DFT results

According to DFT (PBEsol), MgZnHf2O6 (space group R3) (+1% biaxial strain in the (11-20) plane) has an energy relative to the unstrained cell of 1.879 meV/atom and a mean in-plane stress, positive in tension of 2.872 GPa. At the MACE-MPA-0 (machine-learned potential) level, orthorhombic Au₂In₃Pd₂Sn (space group Amm2) (+1.2% [001] uniaxial strain) shows an energy relative to the unstrained cell of 0.523 meV/atom and a uniaxial stress, positive in tension of 0.680 GPa. At the PET-MAD-S 1.6 (machine-learned potential) level, skutterudite LaP₁₂Ru₄ (biaxially strained by -1.5% in the (001) plane) shows an energy relative to the unstrained cell of 6.775 meV/atom and a mean in-plane stress, positive in tension of -4.792 GPa. At the DFT (PBEsol) level, Nb4AsP3 (space group C2) (+1% uniaxial strain along [010]) shows an energy relative to the unstrained cell of 0.959 meV/atom and a uniaxial stress, positive in tension of 1.994 GPa. At the PET-MAD-S 1.6 (machine-learned potential) level, trigonal C₆Mo₃TaW₂ (space group P3m1) (under biaxial strain of +1.5% in the (0001) plane, other dimensions fixed) shows an energy relative to the unstrained cell of 10.79 meV/atom and a mean in-plane stress, positive in tension of 10.69 GPa. According to MS2, a sheet of PtSSe (+1% biaxial strain in its plane) has an energy relative to the unstrained cell of 2.148 meV/atom and a mean in-plane stress, positive in tension of 1.045 N/m. At the PET-OMat-S (machine-learned potential) level, rhombohedral C₂TaZr (space group R-3m) (+2.4% [0001] uniaxial strain) shows an energy relative to the unstrained cell of 8.571 meV/atom and a uniaxial stress, positive in tension of 9.409 GPa. According to Stillinger-Weber (force field), trigonal HgSe₂Zn (space group P3m1) (biaxially strained by +2% in the (0001) plane) has an energy relative to the unstrained cell of 6.984 meV/atom and a mean in-plane stress, positive in tension of 2.169 GPa.